DFT results

Task: estimate the r²SCAN result for FeGaV$_{3}$Se$_{8}$ (space group #160).
Answer: shear modulus 33.2 GPa, Young's modulus 83.7 GPa, Poisson ratio 0.26, density 5.61 g/cm³, hydrostatic bulk modulus 58.2 GPa and universal anisotropy index 0.62

Q: What does r2SCAN+rVV10 give for Ba$_{2}$Ca$_{2}$SbAsO (space group #107)?
A: The shear modulus is 31.3 GPa, the Young's modulus is 77.1 GPa, the Poisson ratio is 0.23, the density is 4.75 g/cm³, the hydrostatic bulk modulus is 47.4 GPa and the universal anisotropy index is 0.58.